Task: estimate the r2SCAN result for tetragonal NaAmNb4O12 [#139].
Answer: density-of-states mass of conduction electrons 7.0 mₑ, effective DOS N_c (T = 300 K) 4.6e+20 cm⁻³, CB1–CB2 separation within the CBM spin channel 1.01 eV, opposite-spin CB edge relative to the overall CB minimum 0.37 eV, hole effective mass m_h* 2.5 mₑ and density-of-states mass m_d* for holes 6.3 mₑ

Q: What does r²SCAN+rVV10 give for orthorhombic Ra2MnAs2 [#72]?
A: The density-of-states mass of conduction electrons is 0.52 mₑ, the effective DOS N_c (T = 300 K) is 9.5e+18 cm⁻³, the CB1–CB2 separation within the CBM spin channel is 0.16 eV, the hole effective mass m_h* is 1.0 mₑ, the density-of-states mass m_d* for holes is 1.6 mₑ and the hole effective density of states (Nv) at 300 K is 5.2e+19 cm⁻³.